Simulation summary

| Formula | Symmetry | Method | Remark | Energy of mixing from YSi2 and YSn2 in the I41/amd structure [meV/atom] |
|---|---|---|---|---|
| YSnSi | #43 | r2SCAN | doubtful: it includes the strain energy of another functional's geometry | 84.54 |